DFT results

Calculations on antipolar orthorhombic (Pbca) HfO2 with Sc on 6.25% of the cation sites and compensating vacancies on 1.56% of the O sites (clamped to the polar phase's (001) plane at +2% biaxial strain, in its own lowest orientation, one quasi-random Hf30Sc2O63 cell) with HSE06 on r²SCAN+rVV10 geometries (remark: not checked against measurements) yield a HOMO offset relative to the polar Pca2_1 film, with levels aligned at the anions of -0.09 eV and a ΔE_CBM vs polar Pca21 film (anion alignment) of 0.04 eV.